DFT results

| Crystal | System | Theory | Remark | Result |
|---|---|---|---|---|
| single gas-phase pair of neutral F and Zr atoms | lowest-lying state found, unrestricted orbitals | scalar-relativistic MP2 | unlike r2SCAN's | net number of unpaired electrons at 1.1 Å 1; net number of unpaired electrons at 1.2 Å 1; net number of unpaired electrons at 1.5 Å 1; net number of unpaired electrons at 1.6 Å 1 |
| single gas-phase pair of neutral Mg and Ba atoms | lowest-lying state found, unrestricted orbitals | scalar-relativistic Hartree-Fock | unlike r2SCAN's | net number of unpaired electrons at 0.45 Å 4; net number of unpaired electrons at 0.5 Å 4; net number of unpaired electrons at 1.1 Å 4; net number of unpaired electrons at 1.2 Å 4; net number of unpaired electrons at 1.3 Å 4; net number of unpaired electrons at 2.6 Å 0.00 |
| an isolated pair of neutral Fe and Sb atoms | lowest electronic state found, spin-unrestricted | scalar-relativistic Hartree-Fock | unlike r2SCAN's | net number of unpaired electrons at 1 Å 1; net number of unpaired electrons at 1.2 Å 5; net number of unpaired electrons at 1.3 Å 5; net number of unpaired electrons at 1.4 Å 5; net number of unpaired electrons at 1.5 Å 5; net number of unpaired electrons at 1.6 Å 5 |
| an isolated pair of neutral Zn and Tc atoms | lowest electronic state found, spin-unrestricted | scalar-relativistic Hartree-Fock | unlike r2SCAN's | net number of unpaired electrons at 2 Å 5 |
| an isolated pair of neutral S and Os atoms | lowest electronic state found, spin-unrestricted | scalar-relativistic MP2 | unlike r2SCAN's | net number of unpaired electrons at 1.1 Å 0.00; net number of unpaired electrons at 1.8 Å 0.00 |
| single gas-phase pair of neutral N and Sc atoms | lowest-lying state found, unrestricted orbitals | scalar-relativistic PBE0 | unlike r2SCAN's | net number of unpaired electrons at 0.125 Å 2; net number of unpaired electrons at 0.15 Å 2; net number of unpaired electrons at 0.2 Å 2; net number of unpaired electrons at 0.25 Å 2; net number of unpaired electrons at 0.3 Å 2; net number of unpaired electrons at 0.35 Å 2 |
| single gas-phase pair of neutral W and Ir atoms | lowest-lying state found, unrestricted orbitals | scalar-relativistic r²SCAN | - | net number of unpaired electrons at 0.45 Å 3; net number of unpaired electrons at 0.5 Å 1; net number of unpaired electrons at 0.6 Å 1; net number of unpaired electrons at 0.7 Å 3; net number of unpaired electrons at 0.8 Å 3; net number of unpaired electrons at 0.9 Å 3 |
| single gas-phase pair of neutral Y and Mo atoms | lowest-lying state found, unrestricted orbitals | scalar-relativistic r²SCAN | - | net number of unpaired electrons at 1.4 Å 1; net number of unpaired electrons at 1.5 Å 1; net number of unpaired electrons at 1.6 Å 1; net number of unpaired electrons at 1.8 Å 3; net number of unpaired electrons at 2 Å 3 |
| an isolated pair of neutral Nb atoms | lowest electronic state found, spin-unrestricted | scalar-relativistic Hartree-Fock | unlike r2SCAN's | net number of unpaired electrons at 0.4 Å 0.00; net number of unpaired electrons at 0.6 Å 2; net number of unpaired electrons at 1.5 Å 2; net number of unpaired electrons at 1.6 Å 2; net number of unpaired electrons at 1.8 Å 0.00 |
| an isolated pair of neutral Sc and Tl atoms | lowest electronic state found, spin-unrestricted | scalar-relativistic Hartree-Fock | unlike r2SCAN's | net number of unpaired electrons at 0.6 Å 4; net number of unpaired electrons at 1.1 Å 4; net number of unpaired electrons at 1.8 Å 4; net number of unpaired electrons at 2 Å 4; net number of unpaired electrons at 2.2 Å 4; net number of unpaired electrons at 2.4 Å 4 |
| an isolated pair of neutral Ge and Zr atoms | lowest electronic state found, spin-unrestricted | scalar-relativistic CCSD(T) | unlike r2SCAN's | net number of unpaired electrons at 1.5 Å 0.00; net number of unpaired electrons at 1.6 Å 0.00 |
| single gas-phase pair of neutral Br and Ta atoms | lowest-lying state found, unrestricted orbitals | scalar-relativistic CCSD(T) | less sure, as one determinant describes the pair poorly; unlike r2SCAN's | net number of unpaired electrons at 1.8 Å 2; net number of unpaired electrons at 2 Å 2; net number of unpaired electrons at 2.2 Å 2 |
| single gas-phase pair of neutral Cr and Y atoms | lowest-lying state found, unrestricted orbitals | scalar-relativistic PBE0 | unlike r2SCAN's | net number of unpaired electrons at 0.3 Å 1; net number of unpaired electrons at 1.5 Å 3 |
| single gas-phase pair of neutral Na and Ta atoms | lowest-lying state found, unrestricted orbitals | scalar-relativistic Hartree-Fock | unlike r2SCAN's | net number of unpaired electrons at 1.1 Å 4 |
| single gas-phase pair of neutral Ar and Ru atoms | lowest-lying state found, unrestricted orbitals | scalar-relativistic r²SCAN | spin-contaminated, so the true ground state's may differ | net number of unpaired electrons at 0.35 Å 2 |
| single gas-phase pair of neutral Nb and Hf atoms | lowest-lying state found, unrestricted orbitals | scalar-relativistic MP2 | less sure, as one determinant describes the pair poorly; unlike r2SCAN's | net number of unpaired electrons at 1.8 Å 3 |
| single gas-phase pair of neutral Rh and Ba atoms | lowest-lying state found, unrestricted orbitals | scalar-relativistic MP2 | unlike r2SCAN's | net number of unpaired electrons at 0.6 Å 5; net number of unpaired electrons at 0.8 Å 1 |
| an isolated pair of neutral Fe and Bi atoms | lowest electronic state found, spin-unrestricted | scalar-relativistic r²SCAN | - | net number of unpaired electrons at 0.35 Å 3; net number of unpaired electrons at 0.4 Å 3; net number of unpaired electrons at 0.45 Å 1; net number of unpaired electrons at 0.5 Å 1; net number of unpaired electrons at 0.6 Å 1; net number of unpaired electrons at 0.7 Å 3 |
| single gas-phase pair of neutral Zr and Sn atoms | lowest-lying state found, unrestricted orbitals | scalar-relativistic ωB97M-V | unlike r2SCAN's | net number of unpaired electrons at 0.45 Å 2; net number of unpaired electrons at 2.2 Å 0.00; net number of unpaired electrons at 2.4 Å 2 |
| single gas-phase pair of neutral Mg and Y atoms | lowest-lying state found, unrestricted orbitals | scalar-relativistic LDA | unlike r2SCAN's | net number of unpaired electrons at 2.8 Å 1 |
| single gas-phase pair of neutral Cr and W atoms | lowest-lying state found, unrestricted orbitals | scalar-relativistic r²SCAN | - | net number of unpaired electrons at 0.3 Å 2; net number of unpaired electrons at 0.35 Å 4; net number of unpaired electrons at 0.4 Å 2; net number of unpaired electrons at 0.45 Å 2; net number of unpaired electrons at 0.5 Å 2; net number of unpaired electrons at 0.6 Å 2 |
| single gas-phase pair of neutral N and Hf atoms | lowest-lying state found, unrestricted orbitals | scalar-relativistic MP2 | unlike r2SCAN's | net number of unpaired electrons at 0.45 Å 1 |
| single gas-phase pair of neutral He and Ge atoms | lowest-lying state found, unrestricted orbitals | scalar-relativistic r²SCAN | - | net number of unpaired electrons at 0.7 Å 2; net number of unpaired electrons at 0.8 Å 2; net number of unpaired electrons at 0.9 Å 2; net number of unpaired electrons at 1 Å 2; net number of unpaired electrons at 1.1 Å 2; net number of unpaired electrons at 1.2 Å 2 |
| single gas-phase pair of neutral Kr and Ir atoms | lowest-lying state found, unrestricted orbitals | scalar-relativistic r²SCAN | - | net number of unpaired electrons at 0.8 Å 1; net number of unpaired electrons at 0.9 Å 1; net number of unpaired electrons at 1 Å 1; net number of unpaired electrons at 1.1 Å 1; net number of unpaired electrons at 1.2 Å 1; net number of unpaired electrons at 1.3 Å 1 |
| single gas-phase pair of neutral Sr and Ba atoms | lowest-lying state found, unrestricted orbitals | scalar-relativistic Hartree-Fock | unlike r2SCAN's | net number of unpaired electrons at 0.6 Å 2; net number of unpaired electrons at 1.2 Å 4; net number of unpaired electrons at 1.3 Å 4; net number of unpaired electrons at 1.5 Å 4; net number of unpaired electrons at 1.6 Å 2; net number of unpaired electrons at 3.25 Å 0.00 |
| an isolated pair of neutral Ne and Ti atoms | lowest electronic state found, spin-unrestricted | scalar-relativistic MP2 | unlike r2SCAN's | net number of unpaired electrons at 0.125 Å 0.00; net number of unpaired electrons at 0.2 Å 2; net number of unpaired electrons at 1.8 Å 2; net number of unpaired electrons at 2 Å 2; net number of unpaired electrons at 2.2 Å 2; net number of unpaired electrons at 2.4 Å 2 |
| free pair of neutral ruthenium atoms | lowest-lying state found, unrestricted orbitals | scalar-relativistic MP2 | unlike r2SCAN's | net number of unpaired electrons at 0.7 Å 4; net number of unpaired electrons at 2 Å 0.00 |
| single gas-phase pair of neutral Sr and Hf atoms | lowest-lying state found, unrestricted orbitals | scalar-relativistic r²SCAN | - | net number of unpaired electrons at 2.4 Å 4; net number of unpaired electrons at 2.6 Å 4; net number of unpaired electrons at 2.8 Å 4 |
| an isolated pair of neutral Xe and Ba atoms | lowest electronic state found, spin-unrestricted | scalar-relativistic LDA | unlike r2SCAN's | net number of unpaired electrons at 0.35 Å 0.00 |
| single gas-phase pair of neutral Ti and Tl atoms | lowest-lying state found, unrestricted orbitals | scalar-relativistic CCSD(T) | unlike r2SCAN's | net number of unpaired electrons at 2.4 Å 3 |
| single gas-phase pair of neutral Se and Nb atoms | lowest-lying state found, unrestricted orbitals | scalar-relativistic CCSD(T) | less sure, as one determinant describes the pair poorly; unlike r2SCAN's | net number of unpaired electrons at 1.2 Å 1 |
| single gas-phase pair of neutral Ca and Hg atoms | lowest-lying state found, unrestricted orbitals | scalar-relativistic r²SCAN | - | net number of unpaired electrons at 0.3 Å 0.00; net number of unpaired electrons at 0.35 Å 0.00; net number of unpaired electrons at 0.4 Å 0.00; net number of unpaired electrons at 0.45 Å 0.00; net number of unpaired electrons at 0.5 Å 4; net number of unpaired electrons at 0.6 Å 4 |